Simulation summary

Substitutional Pd on the Rh site (PdRh) in Pt<sub>2</sub>Rh (space group P-3m1) (25% palladium-substituted, +1.5% equibiaxial strain in (0001) ∥ cubic {111}) was studied in DFT (PBEsol), where its N(E) within ~0.4 eV of E<sub>F</sub> equals 1.658 states/eV per atom. Within DFT (PBEsol), half-Heusler yttrium platinum antimonide is found to have an E<sub>form</sub> of -1.24 eV per atom. Substitutional Bi on the Sb site (BiSb) (5-fold site) in Cu<sub>2</sub>Sb<sub>2</sub>Sr (space group P4/nmm) (25% Bi substitution) was studied in vdW-DF-cx, where its N(E) within ~0.4 eV of E<sub>F</sub> equals 0.296 states/eV per atom. Experimentally, ZrO2 (phase not stated) has a band gap of 5.8 eV. rutile-type zirconia (space group P4<sub>2</sub>/mnm) was studied in HSE06@PBE, where its theoretical widest DOS gap near the Fermi level E<sub>F</sub> equals 5.566 eV and its theoretical E<sub>gap</sub> (HOMO-LUMO) equals 5.566 eV. The (11-20) surface plane of Si<sub>2</sub>Sn (space group P3m1) (8.2 Å thick hydrogen-passivated film) was studied in HSE06@PBE, where its theoretical electronic band gap equals 1.77 eV. Within MEAM (force field), the (10-11) surface plane of hcp rhodium (8.3 Å slab) is found to have a surface formation energy of 2.75 J/m^2. Within PBE0@PBE, the (001) surface plane of tetragonal germanium dioxide (5.8 Å slab) is found to have a VBM depth below vacuum of 9.95 eV. Within DFT (r2SCAN), substitutional Cu on the Li site (CuLi) in LiZn<sub>3</sub> (space group P6<sub>3</sub>/mmc) (site fraction 1/6) (remark: doubtful) is found to have a ΔE<sub>sub</sub> of 0.38 eV. Within PBE+D3(BJ), Cd6SSeTe4 (space group P3, trigonal) is found to have a m<sub>e</sub>* of 0.06 m₀. Within DFT (PBEsol), NaLaHf2O6 (space group Imm2) is found to have a volume of 13.0 A^3/atom. Substitutional In on the Ge site (InGe) in GeO<sub>6</sub>Si<sub>2</sub> (space group C2) (site fraction 1/4) was studied in HSEsol, where its theoretical widest DOS gap near the Fermi level E<sub>F</sub> equals 5.489 eV, its theoretical E<sub>gap</sub> (HOMO-LUMO) equals 0.000 eV, its net spin magnetic moment per cell equals 1 Bohr magnetons and its highest spin moment of any atom equals 0.174 Bohr magnetons. Within r2SCAN+D3(BJ), a nanosheet of Ga<sub>2</sub>InSe<sub>3</sub> (space group Cm) (2 monolayers) (remark: doubtful) is found to have an electron affinity (EA) of 3.96 eV. Experimentally, CrOCl (Pmmn) has a band gap of 2.8 eV. Within rVV10, CrOCl (chromium(III) oxychloride) (space group Pmmn) is found to have a theoretical electronic band gap of 0.73 eV. Within DFT (r2SCAN), a neutral vacant Ba site (VBa) (14-fold site) in Ba<sub>3</sub>BiGaO<sub>2</sub>Sr<sub>3</sub> (space group P-4m2) (30 atoms per supercell) is found to have a N(E) within ~0.4 eV of E<sub>F</sub> of 0.278 states/eV per atom. Measurements on Mo (Im-3m) find a mean surface energy of 1.96 J/m² (solid-vapor, at the melting point). The (110) surface plane of Mo (molybdenum) (space group Im-3m) (15.5 Å slab) was studied in spline MEAM (force field), where its surface formation energy equals 2.62 J/m^2. Within DFT (PBE), GeLaSn (space group I-4m2) is found to have a N(E) within ~0.2 eV of E<sub>F</sub> of 0.446 states/eV per atom.